First-principles data

compound	system	theory	remark	result
pristine (001) facet of C54-type TiSi2	surface Si atom (bonded to Si and 4 Ti, and to Hf of the adsorbate; level with the adsorbate-free surface's top heavy atom; one of 2 alike) beside intact adsorbed Hf(NEtMe)4, adsorbed at an areal density of 0.64/nm²	PBEsol ΔSCF on r²SCAN+rVV10 geometries	its lab check passed, but had no case like this; the thin slab distorts; the surface is metastable, as it has a lower form	core-level Si 2p3/2 binding energy (from the Fermi level, calibrated to one measured line) 99.16 eV; core-level Si 2p3/2 binding-energy shift (relative to the substrate's own line) 0.00 eV
water-induced Ge–O bond scission of GeH3-OH in aqueous medium	neat H₂O, associative path, 3 added explicit H₂O	LC-ωPBE-D3(BJ)/SMD//B3LYP-D4	this method missed its lab check	Gibbs energy barrier at 25 °C (largest rise from the reactants or any minimum reached first) 98.3 kJ/mol; log10 of the Eyring rate per bond in s⁻¹ (25 °C, in pure water) -4.4
cubic GaAs	point defect Mo_i, spin-polarized, total moment 2 μB at charge state +2 and 1 μB at charge state +1	HSE06 hybrid DFT	such values missed their lab check	relaxation energy (charge +2, from the geometry of charge +1) 0.16 eV; Huang Rhys factor (charge +2, from the geometry of charge +1) 11; effective phonon energy (charge +2, along the +2/+1 configuration coordinate) 13 meV; relaxation energy (charge +1, from the geometry of charge +2) 0.16 eV; Huang Rhys factor (charge +1, from the geometry of charge +2) 11; effective phonon energy (charge +1, along the +2/+1 configuration coordinate) 14 meV
hafnon (HfSiO4)	point defect Ti_Hf, spin-polarized, total moment 0 μB at charge state 0 and 1 μB at charge state -1	r²SCAN + one-dimensional multiphonon theory with HSE06 coupling	other routes probably dominate; such values missed their lab check badly, and real capture can be far faster	direct multiphonon capture cross-section at 300 K (electron capture at charge 0) 8.7e-23 cm²